Calculated properties

1. α-Al2O3 in R-3c, interstitial Fe, net spin 3 μB at charge +1 and 2 μB at charge 0: DFT (r2SCAN) (remark: such values missed their lab check) PL FWHM (0 K, hole capture, initial charge 0) 0.77 eV
2. cubic Y2O3 in Ia-3, Cu on Y's site, on the Y site with 6 O neighbours at a mean 2.28 Å, net spin 2 μB at charge 0 and 1 μB at charge -1, in a metastable form at charge 0: DFT (r2SCAN) (remark: such values missed their lab check) emission bandwidth at 0 K for electron capture by a center of charge 0 0.42 eV
3. tetragonal strontium titanium trioxide, Hg_Ti, overall spin moment 1 μB when the defect charge is -1, 0 μB when it is -2: hybrid DFT (HSE06) (remark: one charge is never the lowest (negative U); depends on the cell's size; may include a distortion of the host itself; such values missed their lab check) emission bandwidth at 0 K for electron capture by a center of charge -1 0.51 eV
4. ordered Hf0.5Zr0.5O2 in Pc, V_O-Si_Hf complex, O site, 2 Hf + 1 Zr neighbours at a mean 2.11 Å, net moment 0 μB at charge 0 and 1 μB at charge -1, metastable form at charge 0: hybrid DFT (HSE06) (remark: one vibration describes it poorly; the host also self-traps holes; such values missed their lab check) PL FWHM (0 K, hole capture, initial charge -1) 0.41 eV
5. rutile titanium(IV) oxide, Au_Ti, overall spin moment 0 μB when the defect charge is -1, 1 μB when it is -2: DFT (r2SCAN) (remark: depends on the cell's size; the host also self-traps holes; a lower state was found; such values missed their lab check) PL FWHM (0 K, hole capture, initial charge -2) 0.55 eV
6. monoclinic zirconium(IV) oxide in P2_1/c, C_O, O site surrounded by 3 Zr atoms averaging 2.09 Å away, m_tot(q = +2) = 2 μB, m_tot(q = +1) = 1 μB, q = +1 not in its ground-state configuration: HISS (remark: one charge is never the lowest (negative U); the spin is unsure; the host also self-traps holes; such values missed their lab check) PL FWHM (0 K, hole capture, initial charge +1) 0.59 eV
7. β-trisilicon tetranitride in P6_3/m, H_i-V_N complex, N site surrounded by 3 Si atoms averaging 1.74 Å away, m_tot(q = -1) = 1 μB, m_tot(q = -2) = 0 μB, q = -2 not in its ground-state configuration: DFT (r2SCAN) (remark: one charge is never the lowest (negative U); such values missed their lab check) PL FWHM (0 K, hole capture, initial charge -2) 0.58 eV
8. elemental silicon-I, Zn_Si-In_Si complex, overall spin moment 1 μB when the defect charge is 0, 0 μB when it is -1: DFT (r2SCAN) (remark: depends on the cell's size; such values missed their lab check) emission bandwidth at 0 K for electron capture by a center of charge 0 0.05 eV, PL FWHM (0 K, hole capture, initial charge -1) 0.04 eV